Simulation summary

## hexagonal Na3Sb, (0001) slab, t_film = 4.8 Å
SCAN results
remark: doubtful: it includes the strain energy of another functional's geometry
E_surf: 0.31 J/m2

## O2Zr [P42/nmc], (100) slab, t_film = 9.0 Å
LDA results
ionization potential (IP): 5.47 eV

## Zr3C2N [P-31m], O substituting for C (site 1 of 3), 1 in 12
PBEsol results
energy of substitution: -4.42 eV

## GeLaPt [I41md]
WC results
D(E) averaged from about 0.2 eV below to about 0.2 eV above EF: 0.638 states/eV per atom